With BEEF-vdW, we obtain for V$_{\mathrm{Sc}}^{0}$ in AsPt$_{8}$Sc$_{2}$ (space group P4/mmm, tetragonal) (33 atoms per supercell, pure elements as reference) (remark: doubtful: it includes the strain energy of another functional's geometry) a defect formation energy of 5.12 eV.

Calculations on O$_{\mathrm{i}}^{0}$ in AgHg$_{2}$InS$_{4}$ (space group I$\bar{4}$2m, tetragonal) (32 atoms per supercell, pure elements as reference) with LDA (remark: doubtful: it includes the strain energy of another functional's geometry) yield a defect formation energy of -0.57 eV.

With HSE06, we obtain for a neutral Mg-on-In antisite in Mg9In2Al (space group P4/mmm) (48-atom cell, from the pure elements) (remark: doubtful: it includes the strain energy of another functional's geometry) a defect formation energy of 0.50 eV.

With LDA, we obtain for V$_{\mathrm{Mn}}^{0}$ (site 2 of 2) in MnNa$_{2}$Se$_{4}$Si (space group P$\bar{4}$, tetragonal) (32 atoms per supercell, pure elements as reference) (remark: doubtful: it includes the strain energy of another functional's geometry) a defect formation energy of 1.47 eV.

Calculations on O$_{\mathrm{i}}^{0}$ in O$_{6}$RuTeTl (space group P312, trigonal) (27 atoms per supercell, pure elements as reference) with PBEsol yield a defect formation energy of 1.50 eV.

With r2SCAN, we obtain for Cs$_{\mathrm{K}}^{0}$ in ordered Cs$_{0.5}$K$_{0.5}$InPb (space group P4mm, tetragonal) (24 atoms per supercell, pure elements as reference) a defect formation energy of -0.07 eV.

Calculations on a neutral Co vacancy in Ca2CoPtN (space group P4/mmm) (30-atom cell, from the pure elements) with MACE-MPA-0 (machine-learned potential) yield a defect formation energy of 1.49 eV.

Calculations on V$_{\mathrm{La}}^{0}$ in BaLa$_{2}$Pt (space group R$\bar{3}$m, rhombohedral) (28 atoms per supercell, pure elements as reference) with HSE06 (remark: doubtful: it includes the strain energy of another functional's geometry) yield a defect formation energy of 1.83 eV.

With OFR2, we obtain for V$_{\mathrm{Pd}}^{0}$ in In$_{3}$Pd$_{2}$Sc$_{3}$ (space group P$\bar{6}$2m, hexagonal) (24 atoms per supercell, pure elements as reference) (remark: doubtful: it includes the strain energy of another functional's geometry) a defect formation energy of 2.06 eV.

With r2SCAN, we obtain for a neutral Ge-on-U antisite in UGeO4 (space group I41/a) (24-atom cell, from the pure elements) a defect formation energy of 7.49 eV.

Calculations on Cu$_{\mathrm{P}}^{0}$ in CuPY (space group P6$_{3}$/mmc, hexagonal) (24 atoms per supercell, pure elements as reference) with mBEEF (remark: doubtful: it includes the strain energy of another functional's geometry) yield a defect formation energy of 3.14 eV.

With BLYP, we obtain for V$_{\mathrm{Cu}}^{0}$ in CuNi$_{4}$Zr (space group F$\bar{4}$3m, cubic) (24 atoms per supercell, pure elements as reference) (remark: doubtful: it includes the strain energy of another functional's geometry) a defect formation energy of 0.90 eV.